Compound, Space group, System, Functional, Remark, Result
an extra Ni atom in phosphosilicate glass with one P to eight Si, -, mean over cells' lowest sites, PBEsol on r²SCAN geometries, not checked against measurements; the glass is a bond-switching model, E(+2/+1) - E_VBM 0.79 eV
zirconium orthosilicate, I4₁/amd, Fᵢ, G0W0@r²SCAN + r²SCAN relaxation energies, a lower state may be missing; the host's gap may be too narrow; the carriers probably lie mostly on the host's atoms; the guest may have taken a host atom's site; not converged with the cell's size; not checked against measurements, E(+1/-1) - E_VBM 2.15 eV
hafnium orthosilicate, I4₁/amd, "Sn_Hf, net spin 0 μB at charge 0 and 1 μB at charge -1", r2SCAN meta-GGA, one charge is never the lowest (negative U); this method missed its lab check, E(0/-1) - E_VBM 4.42 eV; E_CBM - E(0/-1) 1.57 eV
tetragonal lead titanium oxide, -, substitutional vanadium impurity at the Ti site, G0W0@r²SCAN + r²SCAN relaxation energies, less sure for a partly filled d or f shell; the host's gap is unsure; not converged with the cell's size; not checked against measurements, E(+1/0) - E_VBM 1.65 eV
β-Si3N4, P63/m, "O on N's site next to a vacancy of N, on the N site with 3 Si neighbours at a mean 1.73 Å and the N site with 3 Si neighbours at a mean 1.74 Å, net spin 0 μB at charge 0 and 1 μB at charge -1, in a metastable form at charge -1", HSE06 hybrid DFT, -, E(0/-1) - E_VBM 4.52 eV; E_CBM - E(0/-1) 1.25 eV
rhombohedral yttrium oxide fluoride, -, Sc_Y, HSE06 hybrid DFT, less sure for a partly filled d or f shell; a charge may not be stable; the carriers may be the host's own; the host's gap may be too narrow, E(0/-1) - E_VBM 6.21 eV; E_CBM - E(0/-1) 0.43 eV; E(-1/-2) - E_VBM 6.22 eV; E_CBM - E(-1/-2) 0.42 eV
InAl3As4, P-43m, "I on As's site, an ordered alloy", G0W0@r²SCAN + r²SCAN relaxation energies, a charge may not be stable; not converged with the cell's size; not checked against measurements, E(+2/+1) - E_VBM 1.76 eV; E(+1/0) - E_VBM 1.76 eV
rhombohedral lanthanum aluminum oxide, R3̄c, Moᵢ, r²SCAN with HSE06 band edges, a lower state may be missing; the guest may have taken a host atom's site; less sure for a partly filled d or f shell; r2SCAN misplaces the host's 4f levels; an unsure finite-size correction; the host's gap may be too narrow, E(+6/+5) - E_VBM 1.62 eV; E_CBM - E(+6/+5) 3.69 eV; E(+5/+4) - E_VBM 2.21 eV; E_CBM - E(+5/+4) 3.11 eV; E(+4/+2) - E_VBM 2.55 eV; E_CBM - E(+4/+2) 2.77 eV
cubic boron monoarsenide, F4̄3m, Bi_B, G0W0@r²SCAN + r²SCAN relaxation energies, "spin-orbit coupling matters here, and is left out; not converged with the cell's size; not checked against measurements", E(+2/+1) - E_VBM 0.71 eV; E(+1/0) - E_VBM 1.25 eV
ferroelectric orthorhombic hafnium dioxide, -, Li_Hf, HSE06 hybrid DFT, the carriers may be the host's own; a charge may not be stable; the host's gap may be too narrow, E(+3/+1) - E_VBM 0.70 eV; E_CBM - E(+3/+1) 5.40 eV
bixbyite yttrium(III) oxide, -, "Zr_Y, on the Y site with 6 O neighbours at a mean 2.28 Å, net spin 0 μB at charge +1 and 1 μB at charge 0, in a metastable form at charge +1", r2SCAN meta-GGA, this method missed its lab check, E(+1/0) - E_VBM 4.26 eV; E_CBM - E(+1/0) 0.41 eV
zinc(II) selenide, -, "Ge_Zn, net spin 0 μB at charge +2 and 1 μB at charge +1", HISS, this method missed its lab check, E(+2/+1) - E_VBM 1.42 eV; E_CBM - E(+2/+1) 1.44 eV
α-molybdic oxide, -, Au_Mo, DD-RSH-CAM, "spin-orbit coupling matters here, and is left out; less sure for a partly filled d or f shell; an unsure finite-size correction; the carriers may be the host's own; a charge may not be stable", E(-4/-5) - E_VBM 4.15 eV; E_CBM - E(-4/-5) 0.51 eV
hexagonal germanium oxide, -, "F_O, net spin 1 μB at charge 0 and 0 μB at charge -1, in a metastable form at charge 0", HISS, one charge is never the lowest (negative U); it has rearranged away from the named sites; this method missed its lab check, E(0/-1) - E_VBM 4.54 eV; E_CBM - E(0/-1) 2.38 eV
BiSbTe₃, P2/m, "Znᵢ, an ordered alloy", r²SCAN+rVV10 with HSE06 band edges, "an unsure finite-size correction; a lower state may be missing; spin-orbit coupling matters here, and is left out; this method missed its lab check", E(+2/0) - E_VBM 0.39 eV; E_CBM - E(+2/0) 0.22 eV
"antimony interstitial in amorphous hydrogenated silicon, 10 at.% hydrogen", -, mean over cells' lowest sites, HSE06 on r²SCAN geometries, "not checked against measurements; a learned potential made the glass; a charge between them is left out, as it didn't stay on the guest", E(+1/-1) - E_VBM 0.83 eV
InAl3P4, P-43m, "interstitial Na, an ordered alloy", DD-RSH-CAM + a hydrogenic model with r²SCAN's band mass, a lower state may be missing; this method missed its lab check, E(+1/0) - E_VBM 2.47 eV; E_CBM - E(+1/0) 0.08 eV
inverse spinel dizinc stannate, P4₁22, Pt_Sn, r²SCAN with HSE06 band edges, "spin-orbit coupling matters here, and is left out; less sure for a partly filled d or f shell; the carriers may be the host's own; a charge may not be stable; the host's gap may be too narrow", E(+1/0) - E_VBM 1.08 eV; E_CBM - E(+1/0) 2.19 eV
ordered Hf₀.₅Zr₀.₅O₂, Pc, "N_O, on the O site with 2 Hf + 1 Zr neighbours at a mean 2.11 Å, net spin 1 μB at charge +2 and 0 μB at charge +1, in a metastable form at charge +2", HISS, this method missed its lab check, E(+2/+1) - E_VBM 2.19 eV; E_CBM - E(+2/+1) 4.30 eV
"an extra Co atom in amorphous SiO2 of ordinary density, built by bond switching", -, mean over cells' lowest sites, HSE06 on r²SCAN geometries, not checked against measurements; the glass is a bond-switching model; charge or spin leaves the guest in some cells; an electronic state is unsure; inside a band, E(+3/+2) - E_VBM -1.18 eV
2H-tungsten disulphide, P6₃/mmc, "C_S, net spin 0 μB at charge 0 and 1 μB at charge -1", HSE06 hybrid DFT, -, E(0/-1) - E_VBM 0.51 eV; E_CBM - E(0/-1) 1.01 eV
gallium(III) nitride, -, "V_Ga–Ge_Ga complex, net spin 3 μB at charge +1 and 2 μB at charge 0", HISS, the spin is unsure; this method missed its lab check, E(+1/0) - E_VBM 1.43 eV; E_CBM - E(+1/0) 2.63 eV
an extra Nb atom in amorphous Si3N4, -, mean over cells' lowest sites, r2SCAN meta-GGA, not checked against measurements; a learned potential made the glass; the guest binds to a flaw of the glass in some cells; inside a band, E(+4/+3) - E_VBM -0.17 eV
indium gallium zinc oxide, P2/m, "V_Ga–Sn_Ga complex, with its cations ordered, net spin 1 μB at charge +1 and 2 μB at charge 0, in a metastable form at charge +1", HISS, may be a broken-symmetry spin state; one charge is never the lowest (negative U); the spin is unsure; this method missed its lab check, E(+1/0) - E_VBM 1.24 eV; E_CBM - E(+1/0) 2.80 eV
3R-MoS2, R3m, Ag on Mo's site, HSE06 hybrid DFT, less sure for a partly filled d or f shell, E(0/-1) - E_VBM 0.39 eV; E_CBM - E(0/-1) 0.91 eV
hexagonal La2O3, P-3m1, "N on O's site next to Zr on La's site, in its lowest form at each charge", HSE06 hybrid DFT, its two charges lie on unlike sites or axes; not checked against measurements, E(+3/0) - E_VBM 2.05 eV
elemental silicon, -, "Crᵢ–Au_Si complex, net spin 2 μB at charge +1 and 3 μB at charge 0", DD-r²SCAN, may be a broken-symmetry spin state, E(+1/0) - E_VBM 0.26 eV; E_CBM - E(+1/0) 0.89 eV
α-quartz SiO2, P3221, interstitial Pt, G0W0@r²SCAN + r²SCAN relaxation energies, "a lower state may be missing; spin-orbit coupling matters here, and is left out; less sure for a partly filled d or f shell; an unsure finite-size correction; the host's gap may be too narrow; not converged with the cell's size; not checked against measurements", E(+2/+1) - E_VBM 2.66 eV
monoclinic As2Se3, P21/c, "Pd on As's site, on the 4e site with 3 Se neighbours at a mean 2.42 Å", DD-RSH-CAM, less sure for a partly filled d or f shell; a charge may not be stable, E(-1/-2) - E_VBM 1.80 eV; E_CBM - E(-1/-2) 0.36 eV; E(-2/-3) - E_VBM 1.96 eV; E_CBM - E(-2/-3) 0.19 eV
4H-carborundum, P6₃mc, "Oᵢ–Si_C complex, on the quasi-cubic site of C, net spin 0 μB at charge +2 and 1 μB at charge +1, in a metastable form at charge +2", DD-r²SCAN, one charge is never the lowest (negative U), E(+2/+1) - E_VBM 1.51 eV; E_CBM - E(+2/+1) 1.99 eV
zinc-blende GaAs, F-43m, "As on Ga's site next to B on Ga's site, in its lowest form at each charge", DD-r²SCAN, -, "E(+2/+1) - E_VBM 0.31 eV; d(ET − EV)/dp, +2/+1 level 6 meV/GPa; rate of change with pressure of EC − ET for the (+2/+1) level 108 meV/GPa"
beta-gallia, C2/m, "Hf_Ga–Ca_Ga complex, in its lowest form at each charge", DD-r²SCAN, not checked against measurements, "E(+1/0) - E_VBM 1.25 eV; d(ET − EV)/dp, +1/0 level -6 meV/GPa; rate of change with pressure of EC − ET for the (+1/0) level 51 meV/GPa"